DFT results

We ran r²SCAN with HSE06 band edges on interstitial H (Hᵢ) in alpha-magnesium pyrovanadate (No. 14) and found that its emission width at 300 K (hole capture at charge 0) is 0.68 eV.

When interstitial Br in Ba(OH)Br (Pnma) is calculated with r²SCAN with HSE06 band edges, the emission width at 300 K (electron capture at charge 0) is 0.62 eV.

We ran r²SCAN with HSE06 band edges on a missing Po atom (v_Po) in LaHPo (No. 187) (remark: further charges may be stable) and found that its emission width at 300 K (electron capture at charge +2) is 0.27 eV.

When a missing Sb atom (v_Sb) in BaBiSbO₆ (No. 163) is calculated with r²SCAN with HSE06 band edges, the emission width at 300 K (electron capture at charge +2) is 0.54 eV.

When a missing S atom (v_S) in ErCuS₂ (No. 62) (on the 4c site with fractional coordinates (0.3, 0.25, 0.26)) is calculated with r²SCAN with HSE06 band edges (remark: further charges may be stable), the emission width at 300 K (hole capture at charge +1) is 0.47 eV.

We ran r²SCAN+rVV10 with HSE06 band edges on Mg on Al's site in SrAl2Se4 (Cccm) and found that its emission width at 300 K (electron capture at charge 0) is 0.46 eV.

We ran r²SCAN with HSE06 band edges on a N substitutional on S (N_S) in Mg₃HgS₄ (No. 215) and found that its emission width at 300 K (electron capture at charge 0) is 0.46 eV.

When Ag vacancy in AgMg2InTe4 (I-42m) is calculated with r²SCAN+rVV10 with HSE06 band edges (remark: further charges may be stable), the emission width at 300 K (electron capture at charge 0) is 0.30 eV.

We ran r²SCAN with HSE06 band edges on interstitial Pt in MgO (Fm-3m) (remark: further charges may be stable) and found that its emission width at 300 K (electron capture at charge +1) is 0.78 eV.

When a P substitutional on S (P_S) in rock-salt barium sulfide (No. 225) is calculated with r²SCAN+rVV10 with HSE06 band edges (remark: further charges may be stable), the emission width at 300 K (hole capture at charge -1) is 0.38 eV.

We ran r²SCAN with HSE06 band edges on a missing O atom (v_O) in KErO₂ (No. 166) (remark: further charges may be stable) and found that its emission width at 300 K (electron capture at charge +2) is 0.57 eV.

When a missing Se atom (v_Se) in gallium selenide (GaSe) (No. 12) (4i site at (0.34, 0, 0.94)) is calculated with r²SCAN+rVV10 with HSE06 band edges (remark: further charges may be stable), the emission width at 300 K (hole capture at charge -1) is 0.35 eV.

When Si on Al's site in CuAlTeS (Cc) is calculated with r²SCAN with HSE06 band edges, the emission width at 300 K (hole capture at charge 0) is 0.40 eV.

When a Dy substitutional on Ca (Dy_Ca) in chromatite (calcium chromate) is calculated with r²SCAN with HSE06 band edges (remark: further charges may be stable; Its formation energy is below zero at every Fermi level, so either the crystal takes up this defect in bulk, or a competing phase that would limit it isn't listed), the emission width at 300 K (hole capture at charge 0) is 0.65 eV.

We ran r²SCAN with HSE06 band edges on a N-on-Ga antisite (N_Ga) in Ga₂AlN₃ (No. 44) and found that its emission width at 300 K (hole capture at charge 0) is 0.46 eV.

When a Fe substitutional on Zn (Fe_Zn) in Zn₃InGaO₆ (No. 160) (crystallographic site 3a located at 0, 0, 0.12) is calculated with r²SCAN with HSE06 band edges (remark: further charges may be stable), the emission width at 300 K (electron capture at charge +2) is 0.65 eV.